Computed values

gaseous RuEt(CO)2, name: dicarbonyl(ethyl)ruthenium / ωB97M-V//ωB97X-D3(BJ) / Ru 4d character of the added electron's orbital in the geometry-optimised anion 77 % / Ru 5s character of the added electron's orbital in the geometry-optimised anion 19 % / RMS radius of the excess-electron orbital in the relaxed anion 1.4 angstrom
single gas-phase pair of neutral Rh and Re atoms, lowest electronic state found, relative to the separate atoms / scalar-relativistic PBE0 (remark: not checked against measurements; lacks spin-orbit coupling, which matters here) / V(r = 1.8 Å) 0.869 eV / V(r = 2 Å) -1.683 eV / V(r = 2.2 Å) -2.236 eV